Simulation summary

gallium nitride, Mg_Ga-Mn_Ga complex, charge -1, spin 2, about Cs symmetry, nucleus: Mg with 4 N at 2.03 to 2.09 Å, part of the defect, 3.13 Å from the atom with the most spin; hybrid DFT (HSE06) (remark: the isotropic part lacks core polarization); ²⁵Mg HFC principal component A_ii (smallest in magnitude) -0.27 MHz; magnesium-25 hyperfine interaction along the principal axis of second-strongest coupling -0.31 MHz; ²⁵Mg principal hyperfine coupling constant of largest magnitude -0.75 MHz
elementary step Si₂H₆* → SiH₃SiH₂* + H* on CoSi(100) (Co/Si termination, Cl precoverage 8.5 nm⁻²), 1.17 nm² cell; r2SCAN+rVV10//rev-vdW-DF2 (remark: the same calculation in rev-vdW-DF2 missed its lab check on clean surfaces' barriers; the surface itself rearranges; it may split as it lands; the layer rearranges into a higher form than its reference, and a lower one may exist; the slab's lower magnetic state isn't used); activation energy from the adsorbed reactant 0.95 eV
overall reaction Ti(CH₃CH(CH₃)O)4(g) + 2 SiH₃Cl(g) → TiSi₂(s) + 4 CH₃C(CH₃)O(g) + 4 H₂(g) + 2 HCl(g); optB88-vdW//rev-vdW-DF2 (remark: this method missed its lab check, putting depositions too far uphill); electronic energy of reaction 7.33 eV; Δ_rG at 200 °C, p_i = 1 bar for every gas 1.81 eV; Δ_rG at 300 °C, p_i = 1 bar for every gas 0.83 eV; Δ_rG at 400 °C, p_i = 1 bar for every gas -0.15 eV
MoCl₄ on the Si-terminated (112) surface of tetragonal MoSi₂ bearing 4.0 N(CH₃)₂ species per nm², 1.24 nm² cell; optB88-vdW//rev-vdW-DF2 (remark: the same calculation in rev-vdW-DF2 missed its lab check on clean surfaces; the surface itself rearranges; a bond is so stretched that an adsorbate may be little more than its pieces; the layer rearranges into a higher form than its reference, and a lower one may exist; an adsorbed state may be short-lived); ΔE_ads (negative for stable adsorption) -0.67 eV
transition state of the gas-phase ligand exchange PtH(CH3)(cod) + SiH4 → PtH2(cod) + SiH3CH3, singlet path, step 2 of 2; cod: 1,5-cyclooctadiene; ωB97X-D3(BJ); r_Si–C (bond formed during the reaction) 2.10 Å; MBO of the Si–C bond that forms in the reaction 0.75
amorphous gallium zinc oxide with an atomic Ga:Zn ratio of 1:2, Ga atom (bonded to 4 O; 2.37 Å from the defect) at an O vacancy (charge 0; the missing O was bonded to 2 Ga and 1 Zn; nearest metals Zn at 1.5 Å, Ga at 1.9 Å, Ga at 2.4 Å, Zn at 3.2 Å and Zn at 3.4 Å); DFT (r2SCAN) (remark: such values missed their lab check; a learned potential made the glass); ⁷¹Ga QCC (C_Q) 19.9 MHz; EFG asymmetry parameter η 0.48
the reaction O2* → 2 O* on Ir(111) precovered with 7.8 Cl per nm², 1.03 nm² cell; rev-vdW-DF2 (remark: this method missed its lab check on clean surfaces' barriers; the layer rearranges into a higher form than its reference, and a lower one may exist; the search may have missed a lower arrangement of the layer; any barrier to entering the layer is left out); saddle-point energy with respect to the gaseous reactant -0.78 eV
a free-standing (001) film of 6 cation layers cut from antipolar orthorhombic (Pbca) HfO2, indexed on a 10.0 × 5.2 × 5.0 Å cell, bare, doped with 2 N for O and 1 O vacancy per 52 Å² cell, dopants in the second cation layer; PBEsol on r2SCAN+rVV10 geometries (remark: the same calculation in r2SCAN+rVV10 missed its lab check; includes a move of the O vacancy to the surface; includes a rearrangement of a face with the dopants in the middle); E_seg relative to the film center (negative favors segregation) -0.563 eV per N
O dangling bond with one Si back-bond near the SiO₂/Si(001) interface (model 3), 5.3 Å into the amorphous SiO2 from interface 1, total charge +1, reaction: O-H + H on an anion → bare O + H2; DFT (r2SCAN) (remark: one path at one site in one model; only H's modes are counted; not checked against measurements); ΔE_ZPE‡ (forward, H) -0.259 eV; zero-point energy correction to the forward activation energy, with deuterium -0.183 eV; change in reverse barrier height due to zero-point energy, H case -0.028 eV; zero-point energy correction to the reverse barrier for deuterium -0.020 eV; zero-point energy of the products minus that of the reactants, with hydrogen -0.231 eV; difference in zero-point energy between products and reactants, with deuterium -0.163 eV
gas-phase abstraction Sc(Me-amd)3 + H → Sc(CH3NC(CH3)NCH2)(Me-amd)2 + H2, Me-amd: N,N'-dimethylacetamidinate; ωB97X-D3(BJ); Hirshfeld charge of Sc in the first product 0.52 e; newly formed H–H bond length in the second product 0.76 Å; Mayer bond order between the two newly bonded H atoms of the second product 1.00
N-decorated O vacancy near the interface of amorphous Al₂O₃ on amorphous InGaZnO₄, 0.4 Å into the amorphous Al2O3 from interface 2; DFT (r2SCAN) (remark: one site in one model; the glass itself may hold the carrier; includes a wider rearrangement of the stack; an unsure charge correction; the same calculation in HSE06 missed its lab check); E(+5/+4) − E_V, with E_V of amorphous InGaZnO₄ 0.34 eV
beryllium in P6₃/mmc, in shear on (10-10) along [-12-10], other stresses relaxed; RPBE (remark: the same calculation in r2SCAN missed its lab check); ideal shear strength (first maximum of the true stress) 13.9 GPa
4-layer GaS slab in the AbbA/BccB/CbbC/BccB stacking order, sites lettered from the bottom, anions in capitals; rev-vdW-DF2 (remark: not checked against measurements); in-plane lattice constant held at the single-layer value 3.600 Å; out-of-plane potential difference (top minus bottom, in vacuum) -18.4 mV; OOP 2D polarization (positive when pointing up) -0.163 pC/m
2H-MoTe2 (P63/mmc) with Nb on 2% of the Mo sites (2.6×10²⁰ cm⁻³), bulk layered crystal, periodic array of neutral dopants, at the undoped r2SCAN+rVV10 lattice, no spin-orbit coupling; r2SCAN on r2SCAN+rVV10 geometries (remark: the same calculation in HSE06 missed its lab check); optical mass m_opt of the pristine host in the rigid-band approximation (RBA) at equivalent hole doping 1.30 m_e; bare plasma frequency ω_p of the pristine host under rigid-band p-type doping to the same carrier density 0.524 eV
gas-phase dissociative ionization e⁻ + SbMe2(NEt2) → SbMe2⁺ + NEt2 + 2 e⁻; ωB97M-V//ωB97X-D3(BJ) (remark: not checked against measurements); minimum energy thermochemically required for the reaction at 0 K 9.65 eV
A-type lanthanum oxide, Sr_La, charge -1, atom: O with 3 La at 2.33 to 2.41 Å and 1 Sr at 2.44 Å, 2.4 Å from the defect; HSE06 ΔSCF on r2SCAN geometries (remark: such values missed their lab check); O 1s core-level shift relative to the same site in the perfect crystal -0.30 eV; ΔE_B(O 1s) relative to the perfect-crystal O site average -0.17 eV
alpha-quartz SiO2 in P3221, C on O's site next to interstitial Li, net spin 1 μB at charge 0 and 0 μB at charge -1; DD-r2SCAN (remark: such values missed their lab check); Franck–Condon energy E_FC in final charge state 0, from the ground-state geometry of initial charge state -1 1.27 eV; HR factor, q = 0, starting at the q = -1 geometry 25; ħω_eff, charge state q = 0, along the 0/-1 configuration coordinate 43 meV; Franck–Condon energy E_FC in final charge state -1, from the ground-state geometry of initial charge state 0 1.29 eV; HR factor, q = -1, starting at the q = 0 geometry 23; ħω_eff, charge state q = -1, along the 0/-1 configuration coordinate 46 meV
monoclinic gallium oxide, In_Ga-S_O complex, charge +1, spin 1/2, on the O site with 3 Ga at a mean 1.91 Å and the Ga site with 6 O at a mean 2.00 Å, about C1 symmetry, nucleus: Ga with 4 O at 1.81 to 1.89 Å, 2.88 Å from the atom with the most spin; DD-PBE0 on HSE06 geometries (remark: this charge is never the stable one; the isotropic part lacks core polarization); Fermi contact term for ⁶⁹Ga -41.2 MHz; b(⁶⁹Ga) (axial hf term, A∥ = a + 2b) -1.19 MHz
one additional O atom incorporated in an amorphous Ni₆₀Nb₄₀ matrix, in one cell, at the most stable site, with nearby atoms Ni 2.03, Nb 2.07, Nb 2.14, Nb 2.15, Nb 2.15 Å away; DFT (r2SCAN) (remark: a learned potential made the glass); Bader effective charge of O -1.28 e; estimated oxygen partial volume v_O 5.5 Å^3; largest single-atom displacement in the host matrix (species: Ni) 0.52 Å
iridium monosilicide in Pnma, Cu_Ir, rich limits set by the pure elements or spontaneous vacancies, ignoring other compounds; optB86b-vdW on r2SCAN geometries (remark: not checked against measurements); solution energy of Cu under Ir-rich conditions, relative to bulk Cu 0.66 eV; solution energy of Cu under Si-rich conditions, relative to bulk Cu -0.63 eV
TaB2 in P6/mmm, Ru migration by the vacancy mechanism, on Ta's site, paired with a vacancy of Ta; RPBE on r2SCAN geometries (remark: not checked against measurements); solute–vacancy binding enthalpy at 0 K (positive when the pair is bound) -0.03 eV
pristine Co(0001) slab, band of the symmetric Co-F stretch of F bonded to three Co (one mode per cell) at the reacting site after the step MoF6 → MoF5* + F*, 0.8 nm² cell; r2SCAN+rVV10 (remark: not checked against measurements; the product may have lower forms); absolute IR intensity A per cell (E-field perpendicular to the surface) 2.7 km/mol
gas-phase ligand exchange CpRu(CO)2Et + BCl₃ → CpRu(CO)2Cl + BCl₂CH₂CH₃; PBE0-D3(BJ)//ωB97X-D3(BJ) (remark: not checked against measurements); ΔH_r(T = 298 K) -33.7 kJ mol⁻¹
reaction MoO2I2(g) + 7/3 BH3(g) → Mo(s) + 1/3 BI3(g) + 2 BH2OH(g) + HI(g); r2SCAN+rVV10//rev-vdW-DF2 (remark: this method missed its lab check, putting depositions too far uphill); electronic energy of reaction -2.98 eV; Δ_rG at 200 °C, p_i = 1 bar for every gas -2.72 eV; Δ_rG at 300 °C, p_i = 1 bar for every gas -2.71 eV; Δ_rG at 400 °C, p_i = 1 bar for every gas -2.70 eV
(2×1)-reconstructed Si(100) surface with one H per dimer atom, to which 5.1 HCl per nm² are then added, recoil ejection of Cl from the surface, kick along the outward normal to the Cl atom, which has 1 Cl-Si bond to the surface and is outermost, 1.18 nm² cell at 0 K, one trajectory after a recoil of 4.585 eV, the departing fragment being the kicked atoms with any ligands that hung on them, less any that have broken away; r2SCAN molecular dynamics; upward displacement of the departing fragment at t = 297.62 fs 3.52 Å; upward displacement of the departing fragment at t = 471.42 fs 4.00 Å
amorphous In-Ga-Zn-O (In:Ga:Zn = 1:2:1), O atom (bonded to 1 In and 2 Ga; 3.33 Å from the defect) at an O vacancy holding one H (charge -1; as H on metal; the missing O was bonded to 1 In, 1 Ga and 1 Zn; nearest metals Ga at 1.6 Å, Zn at 1.7 Å, In at 2.5 Å, Zn at 3.2 Å and Ga at 3.2 Å); HSE06 on r2SCAN geometries (remark: such values missed their lab check; a learned potential made the glass; metals trap two of the electrons, and in HSE06 such forms are almost never as stable as charge +1); C_Q(¹⁷O) 6.29 MHz
amorphous In-Ga-Zn-O (In:Ga:Zn = 2:1:3), H atom (of a hydroxyl; nearest O at 0.993 and 1.76 Å; its O has In at 2.16 Å (which has 6 O), Zn at 2.21 Å (5 O), In at 2.27 Å (6 O)) at interstitial H (charge -1; as a hydroxyl; nearest metals Zn at 2.4 Å, Ga at 2.4 Å, In at 2.6 Å, In at 2.8 Å and Zn at 3.0 Å); LAK on r2SCAN geometries (remark: such values missed their lab check, which had only other elements; a learned potential made the glass; metals trap two of the electrons, and in HSE06 such forms are almost never as stable as charge +1); ²H quadrupole coupling constant C_Q 0.208 MHz; EFG asymmetry parameter η 0.06
reactant complex of the gas-phase ligand exchange Ir(acac)(cod) + Al(CH3)3 → Ir(CH3)(cod) + Al(acac)(CH3)2, singlet; acac: acetylacetonate, cod: 1,5-cyclooctadiene; r2SCAN-D4//ωB97X-D3(BJ) (remark: not checked against measurements); 298 K enthalpy referenced to the isolated reactants -58.4 kJ mol⁻¹
monoclinic ZrO2 in P21/c, Ge on Zr's site next to N on O's site, in its lowest form at each charge; DFT (r2SCAN) (remark: not checked against measurements); lowest principal value of the force dipole tensor at defect charge q = -1, Fermi level at the top of the valence band (positive when it dilates the crystal) -11.9 eV; P_2 (principal elastic dipole components ordered P_1 ≤ P_2 ≤ P_3, positive = expansive), q = -1, E_F = E_VBM 3.0 eV; largest eigenvalue of the defect force-dipole tensor at charge -1, with the Fermi level at the valence band edge (positive when the defect expands the lattice) 7.8 eV
amorphous In-Ga-Zn oxide (In:Ga:Zn = 1:3:2), O atom (bonded to 1 In, 2 Ga and 1 Zn; 2.63 Å from the defect) at an O vacancy (charge 0; the missing O was bonded to 1 In, 1 Ga and 2 Zn; nearest metals In at 1.5 Å, Zn at 1.8 Å, Ga at 2.0 Å, Zn at 2.5 Å and Ga at 3.6 Å); DFT (r2SCAN) (remark: not checked against measurements; a learned potential made the glass; with the core hole its sign may differ); initial-state O 1s core-level binding energy shift relative to the O average in the defect-free film -0.35 eV; initial-state O 1s core-level binding energy shift relative to the same atom in the defect-free structure 0.12 eV
post-reaction complex of the gas-phase protolysis ReF₆ + H₂O₂ → Re(OOH)F₅ + HF, doublet; ωB97X-D3(BJ); r_H–F (bond formed during the reaction) 0.95 Å; MBO of the H–F bond that forms in the reaction 0.88
TiI₄* dissociation into TiI₃* and I* on Al-terminated Al₃Ti(110) with 17.1 preadsorbed H atoms per nm², 1.4 nm² cell; optB88-vdW//rev-vdW-DF2 (remark: the same calculation in rev-vdW-DF2 missed its lab check on clean surfaces' barriers; the search may have missed a lower arrangement of the layer); saddle-point energy with respect to the gaseous reactant -1.48 eV; E_TS(covered) − E_TS(clean), both relative to the gas phase 0.85 eV